compound	space group	system	theory	remark	result
wurtzite AlN	P63mc	Ga on Al's site next to interstitial N, charge -3, atom: Ga with 4 N at 1.93 to 1.97 Å, part of the defect	HSE06 ΔSCF on r²SCAN geometries	such values missed their lab check, which had only other elements	ΔE_B(Ga 2p) relative to Ga_Al (q = 0) -1.49 eV
AlI3* → AlI2* + I* on Al/Ni-terminated NiAl(110) with 3.2 preadsorbed PF3 per nm²	-	supercell area of 0.94 nm²	harmonic transition-state theory on r²SCAN+rVV10//rev-vdW-DF2	the same calculation in rev-vdW-DF2 missed its lab check on clean surfaces' barriers; the saddle has no imaginary mode on a rigid slab; the layer rearranges into a higher form than its reference, and a lower one may exist; any barrier to entering the layer is left out; an earlier saddle may be higher; may be too fast, as any rise to the separated fragments isn't counted	log₁₀ of the reaction probability per gas-surface collision at 300 °C, without blocking by the layer 0.0